Calculated properties

Al1 Ba2 Ga1 Pd6 (space group R-3m) by DFT-r2SCAN => σ_abs/V for a small spherical nanoparticle in water at λ = 400–700 nm 22 μm²/μm³, σ_abs/V for a small spherical nanoparticle in water at λ = 700–1350 nm 5.0 μm²/μm³
β-Mn-type Pd3Ag2S by DFT-r2SCAN => R at λ = 450 nm 41 %, R at λ = 550 nm 43 %, R at λ = 633 nm 41 %, R at λ = 650 nm 41 %